First-principles data

crystal; case; functional; remark; electronic energy of reaction [eV]; Gibbs reaction energy at 200 °C, all gases at 1 bar each [eV]; Gibbs reaction energy at 300 °C, all gases at 1 bar each [eV]; Gibbs reaction energy at 400 °C, all gases at 1 bar each [eV]
the reaction RuH2(PF3)4(g) → Ru(s) + 4 PF3(g) + H2(g); -; RPBE//rev-vdW-DF2; this method missed its lab check, putting depositions too far uphill; 1.66; -1.51; -2.10; -2.69
the reaction 3 Rh(C2H4)2Cp(g) + 4 SiH3N(CH3)2(g) → Rh3Si4(s) + 3 CpH(g) + 4 CH3NCH2(g) + 6 C2H4(g) + 13/2 H2(g); -; optB88-vdW//rev-vdW-DF2; this method missed its lab check, putting depositions too far uphill; 1.60; -7.52; -9.20; -10.88
reaction Mo3Si(s) + MoO2Br2(g) → MoBr2(s) + SiO2(s) + 3 Mo(s); -; r2SCAN+rVV10//rev-vdW-DF2; this method missed its lab check, putting depositions too far uphill; -4.28; -3.05; -2.82; -2.59
the reaction 3/4 CoSi(s) + SiH3Cl(g) → 3/4 CoSi2(s) + 1/4 SiCl4(g) + 3/2 H2(g); -; optB88-vdW//rev-vdW-DF2; not checked against measurements; -0.27; -0.60; -0.66; -0.72
reaction Ir(CH2CHCHCH2)Cp(g) + 1/4 N2H4(g) → Ir(s) + CpH(g) + CH2CHCHCH2(g) + 1/4 N2(g); -; rev-vdW-DF2; this method missed its lab check, putting depositions too far uphill; -0.69; -1.66; -1.84; -2.02
the reaction Ni(CH2CHCH2)Cp(g) + 2/3 Si3H8(g) → NiSi2(s) + CpH(g) + CH3CHCH2(g) + 5/3 H2(g); -; RPBE//rev-vdW-DF2; this method missed its lab check, putting depositions too far uphill; -2.18; -3.19; -3.41; -3.63
molybdenum film growth reaction MoF6(g) + 3 CH3OH(g) → Mo(s) + 3 HCHO(g) + 6 HF(g); -; rev-vdW-DF2; this method missed its lab check, putting depositions too far uphill; 4.93; 1.15; 0.46; -0.24
the reaction Rh(acac)(cod)(g) + 3/4 AlH3(N(CH3)3)(g) → Rh(s) + 3/4 AlH3(g) + CH2CO(g) + 23/4 C2H4(g) + 3/4 HCN(g) + CO(g); acac: acetylacetonate, cod: 1,5-cyclooctadiene; optB88-vdW//rev-vdW-DF2; this method missed its lab check, putting depositions too far uphill; 7.83; 0.92; -0.36; -1.63